DFT results

rhombohedral CaIn2PbI6 (R3) by AK13 => harmonic average of the effective mass of holes over crystal directions 1.837 m0
tetragonal Cs4RbCuO2Te (P4/mmm) by hybrid DFT (HSE06) (remark: doubtful) => harmonic average of the effective mass of holes over crystal directions 1.918 m0
rhombohedral Mg2Cd3SSe4 (R3m) by r²SCAN+D3(BJ) => harmonic average of the effective mass of holes over crystal directions 0.423 m0
Cs2KYNb2O8 (P3m1) by DFT (LDA) (remark: doubtful) => harmonic average of the effective mass of holes over crystal directions 3.264 m0
rhombohedral CdSnGe2O6 (R3) by rVV10 (remark: doubtful: it relaxed to a cell whose proportions differ from the given one's by over 8%) => harmonic average of the effective mass of holes over crystal directions 1.263 m0, GH 25.07 GPa, Young's modulus E in the Hill approximation 66.21 GPa, C11 202.1 GPa, C12 86.54 GPa
monoclinic Ba2SrPbPt2O6 (Cm) by DFT (r2SCAN) => harmonic average of the effective mass of holes over crystal directions 1.641 m0, max. Γ phonon freq. (computed cell) 583.3 cm-1, mixing energy relative to BaSrPtO3 and BaPbPtO3 in the C2/m structure -0.363 meV/atom
monoclinic Al4TiO8 (C2/m) by DFT-PBEsol => harmonic average of the effective mass of holes over crystal directions 3.727 m0
tetragonal GaAsO4 (I4_1/amd) by DFT (LDA) => harmonic average of the effective mass of holes over crystal directions 1.942 m0